DFT results

| Crystal | Space group | System | Functional | Remark | Electron affinity [eV] | expt. |
|---|---|---|---|---|---|---|
| PdLa2O2 | I4/mmm | (100) slab, 7.9 Å film | r²SCAN+D3(BJ)-ATM | - | 2.3 | - |
| Zn2MgS3 | Cmc21 | (100) slab, 17.4 Å film | PBEsol+U | - | 3.7 | - |
| Hf2SnS4Se2 | Cm | sheet, 2 layers | WC | doubtful | 5.4 | - |
| Ga3NPSb | Cm | (010) slab, 3.7 Å film | LDA | - | 3.7 | - |
| Zn2Cd3SeTe4 | Imm2 | (100) slab, 8.8 Å film | r2SCAN | - | 3.6 | - |
| Ga2BP3 | P3m1 | (11-20) surface, 7.3 Å film | WC | - | 4.5 | - |
| Ca2ZnO3 | Cmc21 | (100) surface, 11.2 Å film | PBEsol | - | 1.3 | - |
| SnPbS2 | - | (10-10)-oriented slab, about 8 Å thick ({211} on the underlying cubic axes) | mBEEF | - | 4.0 | - |
| SrPdF6 | R-3m | (11-20) surface, 3.6 Å film | optB88-vdW | - | 6.0 | - |
| RaO | Fm-3m | (110) surface, 16.0 Å film | HSE06 | - | 1.0 | - |
| barium oxide | P63/mmc | (10-10) slab, 7.8 Å film | HSE06 | - | 0.9 | BaO (Fm-3m): electron affinity 1 eV (single crystal, approximate value, optical) |
| 2H-YCuO2 | P63/mmc | (11-20) surface, 3.5 Å film | HISS | - | 1.9 | - |
| copper gallium telluride | P3m1 | (11-20) slab, 8.5 Å film | LDA | - | 4.4 | - |
| MgSrBaAs2 | Cmc21 | (100) slab, 6.8 Å film | HSE06 | - | 2.9 | - |
| TaSrF7 | P21/m | (010) slab, 10.8 Å film | MS-PBEl | - | 3.6 | - |
| MgBa2F6 | I4/mmm | (100) slab, 8.0 Å film | HSE12s+SOC | - | 1.2 | - |
| W2Se3Te | P2/m | sheet, 1 layer | r²SCAN+D3(BJ) | doubtful | 3.8 | - |
| Ga2InAs3 | C2221 | (110) slab, 16.5 Å film | HSE06 | - | 3.4 | - |
| Al2GeS | I-42d | (110) slab, 9.9 Å film | HSE06 | - | 4.4 | - |
| cesium borohydride | - | (001)-oriented slab, about 14 Å thick (on the ordered crystal's own axes), with Cl for the outermost H | PBEsol | - | 3.0 | - |
| Ca5SrSe6 | C2/m | (010) slab, 6.3 Å film | r2SCAN | - | 2.7 | - |
| GaIn4As4Sb | Cm | (010) slab, 4.3 Å film | HISS | - | 3.4 | - |
| Al3P2Sb | Imm2 | (100) surface, 12.1 Å film | optB86b-vdW | - | 4.4 | - |
| Al4GaAsSb4 | R3m | (11-20) slab, 6.4 Å film | HSE06 | - | 4.7 | - |